Task: estimate the r²SCAN+rVV10 result for C14H12Cl2N2O2Os [C2/c, monoclinic].
Answer: Bader volume averaged over N sites 11.5 Å³, Bader volume averaged over H sites 6.3 Å³, Bader volume averaged over Os sites 14.0 Å³, Bader volume averaged over C sites 10.1 Å³, Bader volume averaged over O sites 19.2 Å³ and Bader volume averaged over Cl sites 32.8 Å³

Q: What does r²SCAN give for ZrRuRhAl [F-43m, cubic]?
A: The Bader volume averaged over Zr sites is 11.9 Å³, the Bader volume averaged over Ru sites is 21.2 Å³, the Bader volume averaged over Rh sites is 20.9 Å³ and the Bader volume averaged over Al sites is 7.6 Å³.

Task: estimate the r²SCAN+U result for Ba3U2NpO9 [P-3m1, trigonal].
Answer: Bader volume averaged over Ba sites 25.7 Å³, Bader volume averaged over U sites 16.4 Å³, Bader volume averaged over Np sites 15.9 Å³ and Bader volume averaged over O sites 15.6 Å³

Q: What does r²SCAN give for TiAsTe [Immm, orthorhombic]?
A: The Bader volume averaged over Ti sites is 10.5 Å³, the Bader volume averaged over As sites is 22.5 Å³ and the Bader volume averaged over Te sites is 27.9 Å³.

Q: What does r²SCAN give for Ca2PdAl6 [P-3m1]?
A: The Bader volume averaged over Ca sites is 14.1 Å³, the Bader volume averaged over Pd sites is 31.5 Å³ and the Bader volume averaged over Al sites is 19.5 Å³.

Q: What does r²SCAN give for Rb2Ti(IO3)6 [R-3, rhombohedral]?
A: The Bader volume averaged over Rb sites is 25.1 Å³, the Bader volume averaged over Ti sites is 6.9 Å³, the Bader volume averaged over I sites is 16.6 Å³ and the Bader volume averaged over O sites is 15.5 Å³.

Task: estimate the r²SCAN result for Ru2TaSn [I4/mmm, tetragonal].
Answer: Bader volume averaged over Ru sites 17.5 Å³, Bader volume averaged over Ta sites 13.3 Å³ and Bader volume averaged over Sn sites 15.6 Å³

Q: What does r²SCAN give for CoBiAs [P2_1/c, monoclinic]?
A: The Bader volume averaged over Co sites is 12.4 Å³, the Bader volume averaged over Bi sites is 24.2 Å³ and the Bader volume averaged over As sites is 19.9 Å³.